Computed values

With r²SCAN, we obtain for a neutral N interstitial defect in fcc elemental silver (27 atoms/cell) (remark: doubtful) a density of states within about 0.4 eV of the Fermi energy of 0.309 states/eV per atom.
Calculations on neutral antisite Si on the Ge sublattice in tetragonal Sn2GeSi (space group P-4m2, no. 115) (32-atom simulation cell, with respect to the elemental phases) with LDA (remark: doubtful: it includes the strain energy of another functional's geometry) yield a defect formation enthalpy ΔH_f of 0.25 eV.